Calculated properties

With RPBE, we obtain for SrCa (Pmma) (remark: doubtful: it includes the strain energy of another functional's geometry) an energy of mixing from Sr and Ca in the P63/mmc structure of 12.38 meV/atom.